Calculated properties

r²SCAN+rVV10 gives the reaction O-H* + Hf(NMe2)4 → O-Hf(NMe2)3* + HNMe2 (Hf(NMe2)4 = tetrakis(dimethylamido)hafnium) at a full inhibitor layer of phenylphosphonic acid (bound by PhPO3H2 + OH* → PC6H5O3* + H* + H2O; 3.3 per nm²) on a-HfO2 (6.7 OH/nm²) (1.19 nm² supercell) (remark: not checked against measurements; a lower path may exist; one patch of a glass that a learned potential made) a transition-state level, with the zero of energy at the separated reactants of 1.61 eV, a ΔE‡ (from the adsorbed state) of 2.63 eV and a ΔE_TS = E_TS(with inhibitor) − E_TS(without inhibitor), best site on each surface of 3.67 eV.